Computed values

L12 MnPd₃
functional: PBEsol+DMFT
largest lasting moment of a d shell in the paramagnet: 4.114 μB
largest instantaneous moment of a d shell: 4.194 μB

Ti₂CdC MAX phase
functional: PBEsol+DMFT
largest lasting moment of a d shell in the paramagnet: 0.107 μB
largest instantaneous moment of a d shell: 1.575 μB
mass enhancement of the quasiparticles: 1.114

hcp MoH
functional: PBEsol+DMFT
largest lasting moment of a d shell in the paramagnet: 0.068 μB
largest instantaneous moment of a d shell: 1.760 μB
mass enhancement of the quasiparticles: 1.123

tetragonal intermetallic Ti₂ZnSn (I4/mmm, no. 139)
functional: PBEsol+DMFT
largest lasting moment of a d shell in the paramagnet: 0.327 μB
largest instantaneous moment of a d shell: 1.704 μB
mass enhancement of the quasiparticles: 1.363

tetragonal intermetallic W₂IrRh (I4/mmm, no. 139)
functional: PBEsol+DMFT
largest lasting moment of a d shell in the paramagnet: 0.030 μB
largest instantaneous moment of a d shell: 1.268 μB
mass enhancement of the quasiparticles: 1.018

tetragonal zirconium molybdenum silicide ZrMoSi₆ (P4/mmm, no. 123), in the ZrMoAl₆ lattice
functional: PBEsol+DMFT
largest lasting moment of a d shell in the paramagnet: 0.324 μB
largest instantaneous moment of a d shell: 1.761 μB
mass enhancement of the quasiparticles: 1.123

orthorhombic intermetallic Ta₂Mo (Cmcm, no. 63)
functional: PBEsol+DMFT
largest lasting moment of a d shell in the paramagnet: 0.000 μB
largest instantaneous moment of a d shell: 1.712 μB
mass enhancement of the quasiparticles: 1.031

half-Heusler HfPdSn
functional: PBEsol+DMFT
largest lasting moment of a d shell in the paramagnet: 0.000 μB
largest instantaneous moment of a d shell: 0.812 μB

tetragonal iron copper sulfide FeCu₄S₄ (I4̄2m, no. 121), uniaxially strained by +1% along [001]
functional: PBEsol+DMFT
largest lasting moment of a d shell in the paramagnet: 2.817 μB
largest instantaneous moment of a d shell: 3.018 μB

orthorhombic zirconium vanadium gallium nitride ZrV₅Ga₂N₂ (Amm2, no. 38)
functional: PBEsol+DMFT
largest lasting moment of a d shell in the paramagnet: 0.338 μB
largest instantaneous moment of a d shell: 1.886 μB
mass enhancement of the quasiparticles: 1.374

orthorhombic ordered NbSe₀.₅S₀.₅ (Pmm2, no. 25)
functional: PBEsol+DMFT
largest lasting moment of a d shell in the paramagnet: 0.117 μB
largest instantaneous moment of a d shell: 1.728 μB
mass enhancement of the quasiparticles: 1.121

W5Fe (P4/mmm)
functional: PBEsol+DMFT
largest lasting moment of a d shell in the paramagnet: 1.781 μB
largest instantaneous moment of a d shell: 2.267 μB

tetragonal intermetallic Zr₄PdHg (P4/mmm, no. 123)
functional: PBEsol+DMFT
largest lasting moment of a d shell in the paramagnet: 0.017 μB
largest instantaneous moment of a d shell: 0.782 μB
mass enhancement of the quasiparticles: 1.003

orthorhombic CaCoOS (Cmc2₁, no. 36)
functional: PBEsol+DMFT
largest lasting moment of a d shell in the paramagnet: 2.781 μB
largest instantaneous moment of a d shell: 2.826 μB

monoclinic TiTe₂ (titanium(IV) telluride) (Cm, no. 8)
functional: PBEsol+DMFT
largest lasting moment of a d shell in the paramagnet: 0.121 μB
largest instantaneous moment of a d shell: 1.525 μB
mass enhancement of the quasiparticles: 1.150

tetragonal zirconium palladium antimonide Zr₂PdSb₃ (P4̄m2, no. 115), ε_biax = +3% in the (001) plane
functional: PBEsol+DMFT
largest lasting moment of a d shell in the paramagnet: 0.021 μB
largest instantaneous moment of a d shell: 0.750 μB
mass enhancement of the quasiparticles: 1.008

NiPt2 (I4/mmm)
functional: PBEsol+DMFT
largest lasting moment of a d shell in the paramagnet: 0.363 μB
largest instantaneous moment of a d shell: 1.067 μB
mass enhancement of the quasiparticles: 1.457

monoclinic ruthenium germanide Ru₅Ge (P2/m, no. 10), uniaxially strained by -1% along [010]
functional: PBEsol+DMFT
largest lasting moment of a d shell in the paramagnet: 0.227 μB
largest instantaneous moment of a d shell: 1.579 μB
mass enhancement of the quasiparticles: 1.229

cubic yttrium rhodium telluride YRhTe (F4̄3m, no. 216)
functional: PBEsol+DMFT
largest lasting moment of a d shell in the paramagnet: 0.000 μB
largest instantaneous moment of a d shell: 1.093 μB

cubic titanium gold nitride Ti₃AuN (Pm3̄m, no. 221)
functional: PBEsol+DMFT
largest lasting moment of a d shell in the paramagnet: 0.253 μB
largest instantaneous moment of a d shell: 1.601 μB
mass enhancement of the quasiparticles: 1.332

cubic intermetallic MgTiRhAl (F4̄3m, no. 216)
functional: PBEsol+DMFT
largest lasting moment of a d shell in the paramagnet: 0.000 μB
largest instantaneous moment of a d shell: 1.663 μB

TiPdGe (P-62m)
functional: PBEsol+DMFT
largest lasting moment of a d shell in the paramagnet: 0.151 μB
largest instantaneous moment of a d shell: 1.642 μB
mass enhancement of the quasiparticles: 1.193

cubic intermetallic FeGa (Pm3̄m, no. 221)
functional: PBEsol+DMFT
largest lasting moment of a d shell in the paramagnet: 0.934 μB
largest instantaneous moment of a d shell: 1.938 μB
mass enhancement of the quasiparticles: 2.103

Hf5Co (P4/mmm)
functional: PBEsol+DMFT
largest lasting moment of a d shell in the paramagnet: 0.422 μB
largest instantaneous moment of a d shell: 1.472 μB
mass enhancement of the quasiparticles: 1.183

tetragonal KRbRuO₂Cl₄ (I4̄m2, no. 119)
functional: PBEsol+DMFT
largest lasting moment of a d shell in the paramagnet: 0.073 μB
largest instantaneous moment of a d shell: 1.533 μB

cubic perovskite BaMoO₃, uniaxially strained by +0.5% along [001]
functional: PBEsol+DMFT
largest lasting moment of a d shell in the paramagnet: 0.586 μB
largest instantaneous moment of a d shell: 1.805 μB
mass enhancement of the quasiparticles: 1.600

cubic intermetallic TiRuNiAl (F4̄3m, no. 216)
functional: PBEsol+DMFT
largest lasting moment of a d shell in the paramagnet: 0.126 μB
largest instantaneous moment of a d shell: 1.553 μB
mass enhancement of the quasiparticles: 1.255

tetragonal intermetallic CrAg₈ (I4/mmm, no. 139)
functional: PBEsol+DMFT
largest lasting moment of a d shell in the paramagnet: 4.605 μB
largest instantaneous moment of a d shell: 4.651 μB

tetragonal strontium cobalt arsenide SrCo₂As₂ (I4/mmm, no. 139)
functional: PBEsol+DMFT
largest lasting moment of a d shell in the paramagnet: 0.365 μB
largest instantaneous moment of a d shell: 1.437 μB
mass enhancement of the quasiparticles: 1.573

cubic intermetallic Fe₂CoGa (F4̄3m, no. 216)
functional: PBEsol+DMFT
largest lasting moment of a d shell in the paramagnet: 2.440 μB
largest instantaneous moment of a d shell: 2.687 μB

Pd4PtAg4 (I4/mmm), -2% uniaxial strain along [001]
functional: PBEsol+DMFT
largest lasting moment of a d shell in the paramagnet: 0.034 μB
largest instantaneous moment of a d shell: 0.646 μB
mass enhancement of the quasiparticles: 1.042

tetragonal intermetallic MnCo₅Pt₂ (I4/mmm, no. 139)
functional: PBEsol+DMFT
largest lasting moment of a d shell in the paramagnet: 3.603 μB
largest instantaneous moment of a d shell: 3.760 μB